{"formula": "amorphous InGaO_x (In/Ga = 1/2)", "case": "O atom (bonded to 3 Ga at 1.80 to 2.22 Å), no defects, quench #3", "xc": "DFT (r2SCAN)", "remark": "such values missed their lab check; a learned potential made the glass", "electric quadrupole coupling constant C_Q of the O-17 nucleus [MHz]": 5.03, "quadrupole asymmetry parameter η": 0.65}
{"formula": "thermal ALD of Mo on Mo(110) from MoOCl3, then Zn(C2H5)2", "case": "doses: 10 Pa for 2 s then 100 Pa for 10 s, with 5 s purges", "xc": "a mean-field microkinetic model on r2SCAN+rVV10//rev-vdW-DF2 (worse than guessing on published processes)", "remark": "this model missed its lab check; no growth of Mo, with solid C favoured; that may be false, as this functional puts deposition too far uphill; not yet steady; the outcome rests on a by-product's vapour pressure, which is very unsure", "net GPC (Mo, 200 °C) [atoms/nm²]": 0.00}
{"formula": "Ti-doped antipolar orthorhombic Pbca Hf0.5Zr0.5O2 with 12.5% of the cation sites occupied by Ti", "case": "polar-phase (111) in-plane lattice, ε∥ = -2%, this phase in its lowest-energy epitaxial orientation, single quasirandom Hf14Zr14Ti4O64 supercell", "xc": "DFT (PBEsol)", "remark": "not checked against measurements", "relative energy with respect to the ferroelectric Pca2_1 film [meV per formula unit]": -16.3}
{"formula": "a-InGaZnO (In:Ga:Zn = 4:1:1)", "case": "O atom (of those within 4 Å) whose 1s level changes most at an O vacancy (charge +2)", "xc": "LAK ΔSCF on r2SCAN geometries", "remark": "not checked against measurements; a learned potential made the glass; without the cell's charged background, about 0.2 eV higher per unit of positive charge; some sites include a lasting rearrangement of the glass", "mean O 1s core-level binding-energy shift over the 6 sites bonded to 4 In (relative to the O mean in the defect-free film) [eV]": 0.30, "mean O 1s core-level binding-energy shift over the 4 sites bonded to 1 In, 1 Ga and 1 Zn (relative to the O mean in the defect-free film) [eV]": 0.25}
{"formula": "an O vacancy in amorphous In-Sn-Zn oxide (In:Sn:Zn = 4:1:1)", "case": "mean over sites", "xc": "HSE06 (relaxed in HSE06)", "remark": "a learned potential made the glass; not checked against measurements", "lowest one-hop vacancy diffusion barrier, q = +2 [eV]": 0.63}
{"formula": "amorphous-phase Na2Si2O5", "case": "reaction Si-O + HF → Si-F + H-O of one molecule with one Si-O bond, for one representative 1.61 Å Si–O bond, attacked Si coordinated by 4 O, leaving O by 2 Si, Si–O–Si angle 162°", "xc": "PBE0-D3(BJ) on r2SCAN+rVV10 geometries", "remark": "a learned potential made the glass; leaves out any barrier to the bond's final parting; a higher saddle may lie on the way", "calculated Eg (Γ point, TS) [eV]": 6.17}
{"formula": "amorphous GaZnO_x (Ga/Zn = 1/1)", "case": "O atom (bonded to 1 Ga and 3 Zn; 3.84 Å from the defect) at interstitial H (charge -1; as a hydroxyl; nearest metals Ga at 2.3 Å, Zn at 2.4 Å, Zn at 2.6 Å, Zn at 2.7 Å and Zn at 2.9 Å)", "xc": "DFT (r2SCAN)", "remark": "such values missed their lab check; a learned potential made the glass; metals trap two of the electrons", "electric quadrupole coupling constant C_Q of the O-17 nucleus [MHz]": -3.28, "quadrupole asymmetry parameter η": 0.84}
{"formula": "(Be, Ge)-codoped w-GaN with Be on 16.7% and Ge on 16.7% of cation sites", "case": "stress-free, Ga32Be8Ge8N48 SQS supercell, one configuration", "xc": "DFT (r2SCAN)", "remark": "not checked against measurements", "static dielectric tensor component ε11 = ε22 at constant strain (3 ∥ c)": 10.02, "static dielectric tensor component ε33 at fixed strain": 11.04}
{"formula": "Ru", "sg": "P63/mmc, No. 194", "case": "randomly distributed Rh_Ru substitutional defects, 25.0 defects per 100 lattice sites", "xc": "DFT (PBEsol)", "Fermi-level DOS per atom [states/(eV atom)]": 0.81}
{"formula": "otherwise pristine AlN(11-20) surface", "case": "reaction C2H5* + H* → C2H6(g) (recombinative desorption) at two bonded surface atoms (Al-C2H5 and N-H), simulation box cross-sectional area: 1.07 nm2", "xc": "rev-vdW-DF2//r2SCAN+rVV10", "remark": "r2SCAN+rVV10 missed its lab check on barriers", "activation energy [eV]": 1.51}
{"formula": "LaF3(0001)", "case": "ligand transfer F* + GeCl4 → Cl* + GeFCl3, which hands Cl to a top La atom (originally bonded to 9 F), 1.33 nm² cell", "xc": "transition-state theory on RPBE//r2SCAN+rVV10", "remark": "r2SCAN+rVV10 missed its lab check on barriers; other bonds change too; the saddle may be that of another motion", "log10 of the reaction rate per free site (s⁻¹) from the gas at 1 Torr and 150 °C": -11.6, "log10 of the reaction rate per free site (s⁻¹) from the gas at 1 Torr and 250 °C": -9.2, "log10 of the reaction rate per free site (s⁻¹) from the gas at 1 Torr and 350 °C": -7.6}
{"formula": "cation-codoped polar orthorhombic Hf0.5Zr0.5O2 containing Sr (6.25% of cation sites) and Nb (12.5% of cation sites)", "case": "zero stress, one Hf13Zr13Nb4Sr2O64 SQS supercell, coherent switching path through the t-phase", "xc": "DFT (PBEsol)", "remark": "not checked against measurements", "energy of the polarization-reversed state with respect to the starting state, for a fixed dopant arrangement [meV per formula unit]": -17.9, "Ps = ΔP/2 along the c axis [μC cm⁻²]": 51.2}
{"formula": "InGaZnO4:Ta (R3m) at a doping concentration of 4.9×10²⁰ cm⁻³ (4% of In replaced)", "case": "crystal with separate Ga and Zn layers, neutral dopants in a periodic supercell, undoped r2SCAN lattice parameters, without SOC", "xc": "DFT (r2SCAN)", "remark": "the same calculation in HSE06 missed its lab check", "calculated doped-minus-undoped band gap difference using the host-like band edges [eV]": -0.024}
{"formula": "MoF5 + (CH3)3CNH2 → Mo((CH3)3CNH)F4 + HF (protonolysis, gas phase)", "xc": "r2SCAN-D4//ωB97X-D3(BJ)", "remark": "the same calculation in ωB97M-V missed its lab check on transition metals' reaction enthalpies", "ΔH of reaction at 298 K [kJ/mol]": -37.4}
{"formula": "sinoite (Si2N2O)", "case": "Fe_i migration, path: the lowest for long-range travel along one line, charge +2", "xc": "DFT (PBEsol)", "remark": "the supercell may bias an open shell's anisotropy; not checked against measurements", "ΔP_min, lowest principal value of the transition-state elastic dipole tensor less the orientational average of the ground-state one (P > 0 for expansion) [eV]": 3.5, "intermediate principal value of the saddle-point elastic dipole tensor relative to the orientation-averaged ground state (positive = expansive) [eV]": 7.0, "largest eigenvalue of ΔPij = Pij(saddle) − ⟨Pij(ground state)⟩ averaged over orientations (positive for lattice expansion) [eV]": 13.2}
{"formula": "bare rutile TiO2(110)", "case": "surface O atom (bonded to 2 Ti, and to In of the adsorbate; level with the adsorbate-free surface's top heavy atom; one of 2 alike) beside the adsorbed product of the step InMe3 → InMe2* + Me*, coverage 0.87 per nm²", "xc": "r2SCAN on r2SCAN+rVV10 geometries", "remark": "the product may have lower forms", "ground-state QTAIM charge of O [e]": -1.17, "Bader charge of O with the core hole (hole charge included) [e]": -0.76}
{"formula": "α-Ga2O3", "case": "chlorine substituting for oxygen (ClO), N_defect = 1e20 cm^-3, charge state +1, free-carrier scattering omitted", "xc": "r2SCAN + T-matrix and Boltzmann transport", "remark": "this method missed its lab check on dopants that give free carriers; the defect's scattering is probably a little low", "average inverse relaxation time for phonon-defect scattering at 1.5 THz (force-constant change ΔK only) [ns⁻¹]": 0.87, "average inverse relaxation time for phonon-defect scattering at 2 THz (force-constant change ΔK only) [ns⁻¹]": 3.2, "average inverse relaxation time for phonon-defect scattering at 3 THz (force-constant change ΔK only) [ns⁻¹]": 42, "average inverse relaxation time for phonon-defect scattering at 4 THz (force-constant change ΔK only) [ns⁻¹]": 81, "average inverse relaxation time for phonon-defect scattering at 6 THz (force-constant change ΔK only) [ns⁻¹]": 65, "average inverse relaxation time for phonon-defect scattering at 8 THz (force-constant change ΔK only) [ns⁻¹]": 110}
{"formula": "amorphous In-Ga oxide (In:Ga = 1:1)", "case": "In atom (bonded to 4 O and 1 H; to 5 O without the defect; 1.89 Å from the defect) at an O vacancy holding one H (charge +1; as H on metal; the missing O was bonded to 1 In and 2 Ga; nearest metals Ga at 1.6 Å, In at 2.2 Å, Ga at 2.8 Å, In at 3.4 Å and Ga at 3.6 Å)", "xc": "DFT (r2SCAN)", "remark": "such values missed their lab check, which had only other elements; a learned potential made the glass; includes a lasting rearrangement of the glass; the sign means little, as η is near 1", "indium-115 quadrupolar coupling C_Q [MHz]": 253, "quadrupole asymmetry parameter η": 0.91}
{"formula": "TiTaN2", "sg": "I41/amd", "case": "Na on Ti's site, an ordered alloy", "xc": "RPBE on r2SCAN geometries", "remark": "not checked against measurements", "Na impurity formation energy, referenced to bulk Na and bulk Ti [eV]": 1.79}
{"formula": "wurtzite GaN", "sg": "P63mc, No. 186", "case": "silicon substituting for gallium complexed with a gallium-site vacancy (SiGa–VGa), charge 0, C1 symmetry, local vibrational mode: the 2nd highest of 7, mostly of atoms other than the defect's Si", "xc": "DFT (r2SCAN)", "remark": "the ground state's spin is unsure; may lie within the host's longitudinal optical band", "harmonic vibrational frequency [cm^-1]": 762, "ω_harm (defect ²⁸Si → ³⁰Si) [cm^-1]": 760, "harmonic wavenumber after ¹⁴N → ¹⁵N isotope substitution at an N site 1.80 Å from the defect Si atom [cm^-1]": 756}
{"formula": "zinc-blende CdTe", "sg": "F-43m", "case": "Mo on Cd's site, net spin 2 μB at charge +2 and 3 μB at charge +1", "xc": "DD-r2SCAN", "remark": "such values missed their lab check", "emission FWHM at 0 K for electron capture in charge state +2 [eV]": 0.12}
{"formula": "La atom inserted into amorphous Ga2O3", "case": "+3 charge state, average over supercells", "xc": "DD-PBE0 on r2SCAN geometries", "remark": "not checked against measurements; a learned potential made the glass", "effective migration barrier over 10 Å, measured from the lowest site [eV]": 3.63}
{"formula": "4H-SiC", "sg": "P63mc, No. 186", "case": "boron substituting for carbon complexed with sulfur substituting for carbon (BC–SC), ground-state structure at each charge state q", "xc": "DD-r2SCAN", "remark": "not checked against measurements", "lowest principal value of the force dipole tensor at defect charge q = 0 (positive when it dilates the crystal) [eV]": 20.6, "median of the three elastic dipole tensor eigenvalues for the defect with charge 0 (positive when the crystal tends to expand) [eV]": 22.1, "P1 in the 0 charge state (elastic dipole principal values ordered P1 ≥ P2 ≥ P3, positive for dilatation of the crystal) [eV]": 23.4}
{"formula": "a free-standing (111) film of 5 cation layers cut from cubic (fluorite, Fm-3m) CeO2", "case": "with 5 HF taken up on each face per 51 Å² cell", "xc": "LDA on r2SCAN+rVV10 geometries", "remark": "not checked against measurements", "γ_surf (mean of both faces, relative to the crystal and free HF at 0 K) [J m⁻²]": -1.33, "relative energy vs. bulk cubic Fm-3m phase and free HF at 0 K [meV per cation]": -422.1, "average adsorption energy E_ads per HF molecule, referenced to the clean slab (negative if favourable) [eV]": -1.493}